In the lab, SrTiO3 (cubic perovskite) shows a band gap of 3.3 eV (stated as direct at zone centre).
Q: What does HSEsol give for strontium titanium trioxide [P4mm, no. 99]?
A: The theoretical electronic band gap is 3.3 eV.

Q: What does HSE06@PBE give for GeSnTe2 [C2/m, no. 12] (+1.5% biaxial strain in the (100) plane)?
A: The theoretical electronic band gap is 0.4 eV.

Task: estimate the GW (G₀W₀@PBE) result for HfS2Se2Zr [P3m1, no. 156].
Answer: theoretical electronic band gap 1.1 eV

Task: estimate the PBEsol result for an atomically thin sheet of HfSTe (+2.4% biaxial strain in its plane) (remark: doubtful: the gap is so narrow that the bands may be crossed or inverted).
Answer: theoretical electronic band gap 0.0 eV